Rb4NaH5 in R-3m by DFT (r2SCAN) => hole effective mass m_h* in the (001) plane 1.9 m_0, effective hole mass along the crystallographic c axis 1.9 m_0
Rb2TcCl6 (rubidium technetium chloride) in I4/mmm, tetragonal by r2SCAN+rVV10 => hole effective mass m_h* in the (001) plane 1.7 m_0
Sc4CS in C2/m, monoclinic by DFT (r2SCAN) => per-atom electron population of the occupied Sc(3d) states 1.8, Sc 3d-band center vs. E_F (occupied states) -1.92 eV, per-atom electron population of the occupied C(2p) states 3.5, C 2p-band center vs. E_F (occupied states) -2.55 eV, per-atom electron population of the occupied S(3p) states 4.7, S 3p-band center vs. E_F (occupied states) -5.29 eV
ordered Hg0.5Cd0.5S in R3m, rhombohedral by r2SCAN+rVV10 shifted to the HSE06 gap => long-wavelength refractive index 2.61, ε_∞ 6.80, real refractive index (589 nm) 2.67, static electronic birefringence 0.039, birefringence Δn at 589 nm 0.019, optical absorption edge at 1 μm⁻¹ (direct transitions only) 1.14 eV